bare TiN(100), reaction Mo(CO)6 → Mo(CO)5* + CO* at a full inhibitor layer of bis(dimethylamino)dimethylsilane (bound by SiMe2(NMe2)2 → SiC4H12N* + C2H6N*; 1.1 per nm²), 1.78 nm² cell, gas at 10 Pa; transition-state theory on r2SCAN+rVV10 (remark: not checked against measurements; no saddle was found; the product can fall back, so it assumes a further step that takes 1 s; the products lie above the transition state; with estimated vibrations); log10 of net reaction events per site per second at 150 °C, disregarding competing reactions: -11.3; log10 of net reaction events per site per second at 250 °C, disregarding competing reactions: -12.2; log10 of net reaction events per site per second at 350 °C, disregarding competing reactions: -12.7
clean W(110) surface, reaction MoCl5 → MoCl4* + Cl* at a full inhibitor layer of phenylphosphonic acid (bound by PhPO3H2 → PC6H6O3* + ½ H2; 2.0 per nm²), 1.48 nm² cell, gas at 10 Pa; transition-state theory on optB88-vdW//r2SCAN+rVV10 (remark: not checked against measurements; from a constrained structure, not a true saddle; the adsorbed precursor is ionized, so this holds only at about one per cell; with estimated vibrations); log k (base 10, k in s⁻¹) for the surface reaction from the adsorbed state at 400 °C: -10.5
amorphous HfO$_2$ with 6.7×10¹⁴ OH/cm², methoxo(methyl)bis(methylcyclopentadienyl)hafnium adsorbed on a full inhibitor layer of ethanol (bound by EtOH + OH* → C2H5O* + H2O; 5.9 per nm²), less one molecule per cell,, 1.19 nm² cell; transition-state theory on ωB97M-V//r2SCAN+rVV10 (remark: not checked against measurements; one patch of a glass that a learned potential made; with estimated vibrations); activation energy for molecular desorption from the Arrhenius equation at 250 °C: 0.99 eV; lg(k$_{des}$/s⁻¹), molecular desorption, T = 150 °C: 6.9; lg(k$_{des}$/s⁻¹), molecular desorption, T = 250 °C: 9.2; lg(k$_{des}$/s⁻¹), molecular desorption, T = 350 °C: 10.7
α-cristobalite SiO2(101) with 4.9 OCH3 per nm², reaction MoOCl4 → MoOCl4* (with its Mo=O added across a bond of the surface's Si, which opens), 1.63 nm² cell, gas at 10 Pa; transition-state theory on r2SCAN+rVV10 (remark: this method missed its lab check on sticking probabilities; the product can fall back, so it assumes a further step that takes 1 s; with estimated vibrations); log10 of net reaction events per site per second at 150 °C, disregarding competing reactions: -29.7; log10 of net reaction events per site per second at 250 °C, disregarding competing reactions: -24.3; log10 of net reaction events per site per second at 350 °C, disregarding competing reactions: -21.7; log10 of net reaction events per site per second at 450 °C, disregarding competing reactions: -20.7